First-principles data

Within r²SCAN+rVV10, acetylacetone (enol) adsorbed on bare θ-TaN(0001), ending in Ta (coverage 1.12 per nm², intact) (remark: the surface is metastable, as it has a lower form) is found to have a substrate deformation energy E<sub>def</sub>,sub of 0.25 eV, an adsorbate deformation energy of 5.13 eV, an E<sub>int</sub> between the deformed adsorbate and surface of -9.69 eV and a dispersion component of the adsorption energy from the nonlocal correlation functional of -0.74 eV.
trifluoroacetylacetone (enol) adsorbed on Si(100)-(2×1), with one Cl on each dimer atom (coverage 0.85 per nm², intact) was studied in r²SCAN+rVV10, where its substrate deformation energy E<sub>def</sub>,sub equals 0.00 eV, its adsorbate deformation energy equals 0.01 eV, its E<sub>int</sub> between the deformed adsorbate and surface equals -0.39 eV and its dispersion component of the adsorption energy from the nonlocal correlation functional equals -0.28 eV.
H2S adsorbed on AlN(0001), with OH on three in four of the top Al atoms and H2O on the rest (coverage 1.00 per nm², intact) was studied in r²SCAN+rVV10 (remark: the slab has an unscreened polarization field; the surface is metastable, as it has a lower form), where its substrate deformation energy E<sub>def</sub>,sub equals 0.10 eV, its adsorbate deformation energy equals 0.00 eV, its E<sub>int</sub> between the deformed adsorbate and surface equals -0.41 eV, its dispersion component of the adsorption energy from the nonlocal correlation functional equals -0.12 eV, its ΔE<sub>ZPE</sub> on adsorption equals 0.06 eV and its largest harmonic wavenumber of the adsorbed species equals 2699 cm^-1.
Within r²SCAN+rVV10, MoO<sub>2</sub>Cl<sub>2</sub> bound to hydroxylated monoclinic HfO<sub>2</sub>(-111), areal OH densities: terminal 2.3/nm², bridging 2.3/nm² (coverage 0.76 per nm², intact) is found to have a substrate deformation energy E<sub>def</sub>,sub of 1.41 eV, an adsorbate deformation energy of 1.99 eV, an E<sub>int</sub> between the deformed adsorbate and surface of -5.81 eV, a dispersion component of the adsorption energy from the nonlocal correlation functional of -0.52 eV, a ΔE<sub>ZPE</sub> on adsorption of 0.04 eV and a largest harmonic wavenumber of the adsorbed species of 1019 cm^-1.
Within r²SCAN+rVV10, 1,3-dimethylimidazol-2-ylidene adsorbed on bare TiN(100) (coverage 0.86 per nm², intact) is found to have a substrate deformation energy E<sub>def</sub>,sub of 0.21 eV, an adsorbate deformation energy of 0.11 eV, an E<sub>int</sub> between the deformed adsorbate and surface of -1.91 eV and a dispersion component of the adsorption energy from the nonlocal correlation functional of -0.49 eV.
PH<sub>3</sub> adsorbed on hydroxylated hexagonal La<sub>2</sub>O<sub>3</sub>(0001) with 10.0 OH per nm² (coverage 0.83 per nm², intact) was studied in r²SCAN+rVV10 (remark: one of several forms of this termination; the surface is metastable, as it has a lower form; a bond of the surface opens), where its substrate deformation energy E<sub>def</sub>,sub equals 0.08 eV, its adsorbate deformation energy equals 0.01 eV, its E<sub>int</sub> between the deformed adsorbate and surface equals -0.48 eV, its dispersion component of the adsorption energy from the nonlocal correlation functional equals -0.19 eV, its ΔE<sub>ZPE</sub> on adsorption equals 0.05 eV and its largest harmonic wavenumber of the adsorbed species equals 2425 cm^-1.
EtI adsorbed on Si0.5Ge0.5(100)-(2×1), with one H on each dimer atom (coverage 0.82 per nm², intact) was studied in r²SCAN+rVV10 (remark: one random arrangement of the alloy), where its substrate deformation energy E<sub>def</sub>,sub equals 0.01 eV, its adsorbate deformation energy equals 0.00 eV, its E<sub>int</sub> between the deformed adsorbate and surface equals -0.34 eV and its dispersion component of the adsorption energy from the nonlocal correlation functional equals -0.24 eV.
Within r²SCAN+rVV10, SiMe3(NMe2) adsorbed on bare bixbyite Y2O3(111) (coverage 0.52 per nm², intact) is found to have a substrate deformation energy E<sub>def</sub>,sub of 0.09 eV, an adsorbate deformation energy of 0.13 eV, an E<sub>int</sub> between the deformed adsorbate and surface of -1.58 eV and a dispersion component of the adsorption energy from the nonlocal correlation functional of -0.53 eV.
Within r²SCAN+rVV10, Ir(111) with adsorbed HCl and no other surface species or termination layer (coverage 0.98 per nm², intact) (remark: at best metastable, as a reacted form is lower in r2SCAN+rVV10) is found to have a substrate deformation energy E<sub>def</sub>,sub of 0.03 eV, an adsorbate deformation energy of 0.00 eV, an E<sub>int</sub> between the deformed adsorbate and surface of -0.37 eV, a dispersion component of the adsorption energy from the nonlocal correlation functional of -0.20 eV, a ΔE<sub>ZPE</sub> on adsorption of 0.03 eV and a largest harmonic wavenumber of the adsorbed species of 2805 cm^-1.
ZnMe2 adsorbed on amorphous Al2O3 with 7.2 OH per nm² (coverage 0.90 per nm², intact) was studied in r²SCAN+rVV10 (remark: one small patch, and a learned potential made the glass; the surface is metastable, as it has a lower form), where its substrate deformation energy E<sub>def</sub>,sub equals 0.15 eV, its adsorbate deformation energy equals 0.11 eV, its E<sub>int</sub> between the deformed adsorbate and surface equals -1.17 eV and its dispersion component of the adsorption energy from the nonlocal correlation functional equals -0.35 eV.
HCl adsorbed on bare RuAl(110) (coverage 1.00 per nm², intact) was studied in r²SCAN+rVV10 (remark: at best metastable, as a reacted form is lower in r2SCAN+rVV10), where its substrate deformation energy E<sub>def</sub>,sub equals 0.04 eV, its adsorbate deformation energy equals 0.00 eV, its E<sub>int</sub> between the deformed adsorbate and surface equals -0.53 eV, its dispersion component of the adsorption energy from the nonlocal correlation functional equals -0.16 eV, its ΔE<sub>ZPE</sub> on adsorption equals 0.04 eV and its largest harmonic wavenumber of the adsorbed species equals 2821 cm^-1.
1,2,4-triazole adsorbed on bare Cu(111) (coverage 1.14 per nm², intact) was studied in r²SCAN+rVV10, where its substrate deformation energy E<sub>def</sub>,sub equals 0.08 eV, its adsorbate deformation energy equals 0.03 eV, its E<sub>int</sub> between the deformed adsorbate and surface equals -1.06 eV and its dispersion component of the adsorption energy from the nonlocal correlation functional equals -0.30 eV.
Within r²SCAN+rVV10, atomic F on GaN(0001) with NH<sub>2</sub> on 75% and NH<sub>3</sub> on 25% of the top Ga atoms (coverage 0.95 per nm²) (remark: the slab has an unscreened polarization field; at best metastable, as a reacted form is lower in r2SCAN+rVV10) is found to have a substrate deformation energy E<sub>def</sub>,sub of 1.44 eV, an E<sub>int</sub> between the deformed adsorbate and surface of -3.55 eV, a dispersion component of the adsorption energy from the nonlocal correlation functional of -0.05 eV, a ΔE<sub>ZPE</sub> on adsorption of 0.05 eV and a largest harmonic wavenumber of the adsorbed species of 347 cm^-1.
Hf(OEt)4 adsorbed on bare Mo(110) (coverage 0.65 per nm², intact) was studied in r²SCAN+rVV10, where its substrate deformation energy E<sub>def</sub>,sub equals 0.39 eV, its adsorbate deformation energy equals 2.90 eV, its E<sub>int</sub> between the deformed adsorbate and surface equals -6.95 eV and its dispersion component of the adsorption energy from the nonlocal correlation functional equals -1.17 eV.
atomic F adsorbed on α-cristobalite SiO2(101) with 4.9 F per nm² (coverage 0.61 per nm²) was studied in r²SCAN+rVV10 (remark: a bond of the surface opens), where its substrate deformation energy E<sub>def</sub>,sub equals 6.42 eV, its E<sub>int</sub> between the deformed adsorbate and surface equals -7.44 eV, its dispersion component of the adsorption energy from the nonlocal correlation functional equals -0.05 eV, its ΔE<sub>ZPE</sub> on adsorption equals 0.07 eV and its largest harmonic wavenumber of the adsorbed species equals 946 cm^-1.
Si(OEt)4 adsorbed on β-Si3N4(0001) with 6.0 OH and 6.0 NH per nm² (coverage 0.67 per nm², intact) was studied in r²SCAN+rVV10 (remark: the surface is metastable, as it has a lower form), where its substrate deformation energy E<sub>def</sub>,sub equals 0.43 eV, its adsorbate deformation energy equals 0.20 eV, its E<sub>int</sub> between the deformed adsorbate and surface equals -1.80 eV and its dispersion component of the adsorption energy from the nonlocal correlation functional equals -0.61 eV.
PH3 adsorbed on bare In0.5Ga0.5As(110) (coverage 0.69 per nm², intact) was studied in r²SCAN+rVV10 (remark: the alloy is an ordered stand-in), where its substrate deformation energy E<sub>def</sub>,sub equals 0.12 eV, its adsorbate deformation energy equals 0.10 eV, its E<sub>int</sub> between the deformed adsorbate and surface equals -1.02 eV, its dispersion component of the adsorption energy from the nonlocal correlation functional equals -0.17 eV, its ΔE<sub>ZPE</sub> on adsorption equals 0.07 eV and its largest harmonic wavenumber of the adsorbed species equals 2461 cm^-1.
Within r²SCAN+rVV10, tBuOH adsorbed on hydroxylated monoclinic ZrO2(-111), with 4.5 bridging OH per nm² (coverage 0.75 per nm², intact) (remark: a bond of the surface opens) is found to have a substrate deformation energy E<sub>def</sub>,sub of 0.54 eV, an adsorbate deformation energy of 0.10 eV, an E<sub>int</sub> between the deformed adsorbate and surface of -2.00 eV and a dispersion component of the adsorption energy from the nonlocal correlation functional of -0.33 eV.
HCOOH adsorbed on bare W(110) (coverage 0.88 per nm², intact) was studied in r²SCAN+rVV10, where its substrate deformation energy E<sub>def</sub>,sub equals 0.27 eV, its adsorbate deformation energy equals 3.67 eV, its E<sub>int</sub> between the deformed adsorbate and surface equals -6.04 eV, its dispersion component of the adsorption energy from the nonlocal correlation functional equals -0.34 eV, its ΔE<sub>ZPE</sub> on adsorption equals 0.01 eV and its largest harmonic wavenumber of the adsorbed species equals 3637 cm^-1.
Within r²SCAN+rVV10, ZnMe2 adsorbed on bare NiAl(110) (coverage 1.08 per nm², intact) (remark: at best metastable, as a reacted form is lower in r2SCAN+rVV10) is found to have a substrate deformation energy E<sub>def</sub>,sub of 0.01 eV, an adsorbate deformation energy of 0.48 eV, an E<sub>int</sub> between the deformed adsorbate and surface of -1.01 eV and a dispersion component of the adsorption energy from the nonlocal correlation functional of -0.32 eV.
Within r²SCAN+rVV10, NH<sub>3</sub>/hydroxylated wz-ZnO(0001) with a bridging OH coverage of 5.6 nm⁻² (coverage 0.92 per nm², intact) (remark: the slab has an unscreened polarization field; a bond of the surface opens) is found to have a substrate deformation energy E<sub>def</sub>,sub of 1.03 eV, an adsorbate deformation energy of 0.04 eV, an E<sub>int</sub> between the deformed adsorbate and surface of -2.15 eV, a dispersion component of the adsorption energy from the nonlocal correlation functional of -0.10 eV, a ΔE<sub>ZPE</sub> on adsorption of 0.13 eV and a largest harmonic wavenumber of the adsorbed species of 3558 cm^-1.
SiCl<sub>4</sub> adsorbate on a bare β-Ga<sub>2</sub>O<sub>3</sub>(010) slab (coverage 0.73 per nm², intact) was studied in r²SCAN+rVV10 (remark: the surface is metastable, as it has a lower form; at best metastable, as a reacted form is lower in r2SCAN+rVV10), where its substrate deformation energy E<sub>def</sub>,sub equals 1.91 eV, its adsorbate deformation energy equals 3.58 eV, its E<sub>int</sub> between the deformed adsorbate and surface equals -7.63 eV, its dispersion component of the adsorption energy from the nonlocal correlation functional equals -0.58 eV, its ΔE<sub>ZPE</sub> on adsorption equals 0.03 eV and its largest harmonic wavenumber of the adsorbed species equals 661 cm^-1.
Within r²SCAN+rVV10, InEt3 adsorbed on amorphous InGaZnO4 with 6.9 OH per nm² (coverage 0.86 per nm², intact) (remark: one small patch, and a learned potential made the glass; the surface is metastable, as it has a lower form) is found to have a substrate deformation energy E<sub>def</sub>,sub of 0.12 eV, an adsorbate deformation energy of 0.12 eV, an E<sub>int</sub> between the deformed adsorbate and surface of -1.79 eV and a dispersion component of the adsorption energy from the nonlocal correlation functional of -0.55 eV.
EtOH adsorbed on a free monolayer of WS2 (coverage 0.72 per nm², intact) was studied in r²SCAN+rVV10, where its substrate deformation energy E<sub>def</sub>,sub equals 0.00 eV, its adsorbate deformation energy equals 0.00 eV, its E<sub>int</sub> between the deformed adsorbate and surface equals -0.29 eV and its dispersion component of the adsorption energy from the nonlocal correlation functional equals -0.20 eV.